[GGA-PBE] filled β-cristobalite-type CsTaN2: net magnetization = 0.00 μB per atom
[r²SCAN] U3Pt3Ga8 (space group Immm) (remark: the magnetic order is undecided): net magnetization = 0.62 μB per atom